Calculated properties

PBEsol on HSE06 geometries predicts that O on C's site next to a vacancy of Si in 4H-SiC (P63mc) (4H polytype, charge 0, spin 1, on the hexagonal site of C and the quasi-cubic site of Si, about Cs symmetry, nucleus: Si with 4 C at 1.82 to 1.92 Å, 3.67 Å from the atom with the most spin) has a net spin on the atom (in its Voronoi cell) of 0.006 electrons.
PBEsol on HSE06 geometries predicts that the Sc interstitial (Sc(i)) in Si (charge +2, spin 1/2, about C3v symmetry, nucleus: Si with 4 Si at 2.35 to 2.47 Å and 1 Sc at 2.77 Å, 2.77 Å from the atom with the most spin, mean of 3 alike) has a net spin on the atom (in its Voronoi cell) of 0.024 electrons.
r2SCAN on HSE06 geometries gives a pair made of the F interstitial and the H interstitial (F(i)–H(i)) in monoclinic HfO2 (charge -1, spin 1/2, about C1 symmetry, nucleus: Hf with 7 O at 2.05 to 2.22 Å, 3.39 Å from the atom with the most spin) (remark: this charge is never the stable one) a net spin on the atom (in its Voronoi cell) of 0.033 electrons.
DD-PBE0 on HSE06 geometries predicts that a pair made of a substitutional Ge impurity at the Si site and the H interstitial (Ge(Si)–H(i)) in alpha-quartz SiO2 (P3221) (charge 0, spin 1/2, about C1 symmetry, nucleus: Si with 4 O at 1.60 to 1.61 Å, 3.21 Å from the atom with the most spin) (remark: this charge is never the stable one) has a net spin on the atom (in its Voronoi cell) of 0.006 electrons.